First-principles data

According to r2SCAN meta-GGA, Pb substituting for Ge (site 3 of 7) in Sn7Ge7Si2 (space group P3m1) (1 in 21) has a substitution energy of 0.6 eV.
According to DFT-LDA, the (110) face of V3SiC (space group Cmcm, no. 63) (11.5 Å film) (remark: doubtful: it includes the strain energy of another functional's geometry) has a surface energy of 3.4 J/m².
According to r2SCAN meta-GGA, Cd substituting for Ag in Ag2TiF6 (space group P-31m) (1 in 6) has a lattice constant a of 5.550 Å, a lattice constant c of 4.640 Å, a mean distance from the doped site to its 6 nearest neighbours of 2.255 Å and a change in volume per atom of -4.571 %.
According to GGA-PBEsol, Au replacing Zn (Au_Zn) (9-fold site) in Ba2Zn2Al (space group C2/m, no. 12) (1 in 12) has a substitution energy of -1.1 eV.